DFT results

With HSE, we obtain for Zn4SbSe2Br (I-42m) a theoretical energy gap of 1.7 eV.

Calculations on CoGaNbS5 (P21/m) with r2SCAN+rVV10 yield a theoretical energy gap of 0.0 eV.

Calculations on Ti2TcO6 (Pnnm) with HSE yield a theoretical energy gap of 2.5 eV.

Calculations on Sr3CdFe4O12 (I4/mmm) with r²SCAN yield a theoretical energy gap of 0.0 eV.

With r2SCAN+rVV10, we obtain for Mg2VSe4F (C2/m) a theoretical energy gap of 0.3 eV.

Calculations on HfGeTe3 (Pnma) with r2SCAN+rVV10 yield a theoretical energy gap of 0.3 eV.

With HSE, we obtain for Y2NiSiO6 (P21/c) a theoretical energy gap of 5.4 eV.

With r²SCAN, we obtain for Hf2MoO5 (P-1) a theoretical energy gap of 1.6 eV.

Calculations on HfTi2O6 (Fddd) with r²SCAN yield a theoretical energy gap of 2.9 eV.

When Ca2Si (Pnma) is measured, the band gap is 0.9 eV (298 K). Calculations on orthorhombic dicalcium silicide (Pnma) with HSE yield a theoretical energy gap of 0.7 eV.

With HSE, we obtain for K8MnGa7O16(OH)4 (P1) a theoretical energy gap of 1.6 eV.

Calculations on MgAlPO (Imm2) with r2SCAN+rVV10 yield a theoretical energy gap of 1.1 eV.

With r2SCAN+U, we obtain for Cu5Co13O24 (Cm) a theoretical energy gap of 1.1 eV.

With r²SCAN, we obtain for SrMgGe (Pnma) a theoretical energy gap of 0.3 eV.

Calculations on ScZrFe4 (F-43m) with r²SCAN yield a theoretical energy gap of 0.0 eV.

With HSE, we obtain for BeMnAlBO6 (C2) a theoretical energy gap of 3.1 eV.

With HSE, we obtain for Na3MoO5 (I4/mmm) a theoretical energy gap of 3.3 eV.

With r2SCAN+U, we obtain for Ni2Rh2O5 (P1) a theoretical energy gap of 1.0 eV.

Calculations on ordered Fe2Ge0.5Si0.5 (P3m1) with r²SCAN yield a theoretical energy gap of 0.0 eV.

Calculations on SrCO3 (P63/m) with DD-RSH-CAM with spin-orbit coupling yield a theoretical energy gap of 8.8 eV.

Calculations on Y2BeO4 (I4/mmm) with HSE yield a theoretical energy gap of 3.7 eV.

With r²SCAN, we obtain for AgScIr2O6 (P-1) a theoretical energy gap of 0.0 eV.

Calculations on ordered Sn0.75Si0.25 (I-42d) with r²SCAN (remark: without spin-orbit coupling) yield a theoretical energy gap of 0.2 eV.

Calculations on In4As2S3 (P63/mmc) with r2SCAN+rVV10 yield a theoretical energy gap of 0.0 eV.

When Ti2O3 (corundum) is measured, the band gap is 0.1 eV (approximate, low-temperature semiconducting phase). With HSE, we obtain for titanium(III) oxide (Fddd) a theoretical energy gap of 0.0 eV.

In the lab, PbS (Fm-3m) shows a band gap of 0.4 eV (bulk). With r2SCAN+rVV10, we obtain for galena (lead sulfide) a theoretical energy gap of 0.6 eV.

Calculations on aluminum tantalate (C2/m) with HSE yield a theoretical energy gap of 5.8 eV.

Calculations on ZnCO3·5H2O (P21/c) with r2SCAN+rVV10 yield a theoretical energy gap of 4.8 eV.

With r²SCAN, we obtain for PdHfO4 (Pca21) a theoretical energy gap of 0.3 eV.

With r²SCAN, we obtain for Pt2TiGe (I4/mmm) a theoretical energy gap of 0.0 eV.

With r2SCAN+rVV10, we obtain for GeSb2Se6 (P-1) a theoretical energy gap of 0.6 eV.

Calculations on vanadium monotelluride (R-3m) with r2SCAN+rVV10 yield a theoretical energy gap of 0.6 eV.